DFT results

Q: What does PBEsol give for ordered Sc0.5In0.5N (P-4m2) (biaxial ε_∥ = -1%, (001) plane)?
A: The Hill shear modulus is 42.86 GPa, the E_Hill is 117.1 GPa, the elastic tensor component C11 is 238.1 GPa, the elastic tensor component C12 is 75.61 GPa and the elastic tensor component C13 is 125.3 GPa.

Q: What does PBEsol give for AlBN2 (P-4m2)?
A: The Hill shear modulus is 178.4 GPa, the E_Hill is 438.2 GPa, the elastic tensor component C11 is 565.1 GPa, the elastic tensor component C12 is 42.66 GPa and the elastic tensor component C13 is 173.2 GPa.

Q: What does PET-OMat-S (machine-learned potential) give for TiMo2 (I4/mmm)?
A: The Hill shear modulus is 59.71 GPa, the E_Hill is 162.1 GPa, the elastic tensor component C11 is 311.6 GPa, the elastic tensor component C12 is 132.7 GPa, the elastic tensor component C13 is 135.7 GPa and the elastic tensor component C33 is 274.5 GPa.

Q: What does PET-OMAD-S (machine-learned potential) give for GaP (pressurized to 2 GPa)?
A: The Hill shear modulus is 45.48 GPa, the E_Hill is 116.3 GPa, the elastic tensor component C11 is 127.6 GPa, the elastic tensor component C12 is 67.23 GPa, the elastic tensor component C44 is 59.88 GPa and the polycrystalline Poisson's ratio ν (Hill average) is 0.278.
As measured, GaP (F-43m) at ambient pressure has a shear modulus of 56 GPa (polycrystal, 298 K), a Young's modulus of 140 GPa, a C44 of 70.5 GPa (single crystal, 298 K) and a Poisson's ratio of 0.31 (single crystal). As measured, GaP (zinc blende, F-43m) at ambient pressure has a C12 of 62.03 GPa (300 K). As measured, GaP (zincblende, F-43m) has a C11 of 141.2 GPa (single crystal, 300 K, n-type, 1-8e16 cm-3).

Q: What does PET-MAD-S 1.6 (machine-learned potential) give for Hf2TiSi3 (P-3m1)?
A: The Hill shear modulus is 47.15 GPa, the E_Hill is 125.7 GPa, the elastic tensor component C11 is 192.9 GPa, the elastic tensor component C12 is 67.92 GPa, the elastic tensor component C13 is 115.9 GPa and the elastic tensor component C33 is 145.8 GPa.

Task: estimate the PET-OMAD-S (machine-learned potential) result for CrMo (Pm-3m).
Answer: Hill shear modulus 90.51 GPa, E_Hill 242.9 GPa, maximum zone-centre phonon frequency ω_max of the modelled cell 277.1 cm⁻¹, enthalpy of mixing ΔH_mix with respect to pure Im-3m chromium and Im-3m molybdenum 45.32 meV atom⁻¹, polycrystalline Poisson's ratio ν (Hill average) 0.342 and aggregate compressional wave velocity V_P 6.385 km s⁻¹

Task: estimate the PBEsol result for ordered Sn0.25Si0.75 (P3m1).
Answer: Hill shear modulus 41.55 GPa, E_Hill 104.8 GPa, elastic tensor component C11 129.5 GPa, elastic tensor component C12 52.36 GPa, elastic tensor component C13 32.36 GPa and elastic tensor component C33 168.2 GPa

Task: estimate the PBEsol result for rock-salt SrTe (Fm-3m).
Answer: Hill shear modulus 21.79 GPa, E_Hill 54.33 GPa, elastic tensor component C11 86.39 GPa, elastic tensor component C12 10.37 GPa and elastic tensor component C44 14.75 GPa